Simulation summary

r2SCAN+U shifted to the HSE06 gap gives V2UNa2O6 (No. 12) a n(0) of 2.64, an optical dielectric constant of 6.97, a refractive index n (λ = 589 nm) of 1.73, an optical anisotropy Δn in the long-wavelength limit of 1.703, a birefringence Δn at 589 nm of 1.449 and a direct-transition absorption onset at α = 1 × 10⁴ cm⁻¹ of 1.03 eV.
r2SCAN gives rocksalt magnesium selenide an average Bader volume of Mg of 6.1 Å^3 and an average Bader volume of Se of 34.9 Å^3.